Calculated properties

clean RuAl(110) surface, Mo atom (in Cl4Mo; bonded to 4 Cl, and to 2 Ru and Al of the surface) of reacted MoCl5 (split into Cl4Mo (on Al and Ru) and Cl (on Al and Ru)), coverage 1.00 per nm² by RPBE ΔSCF on r2SCAN+rVV10 geometries (remark: its lab check passed, but had no case like this; its calibration, in a metal, may not carry over; other products may be lower; about the mean of a spin-split line; less sure for a transition metal in a compound) → Mo 3d5/2 BE (vs. E<sub>F</sub>, one-point calibration to experiment) 228.32 eV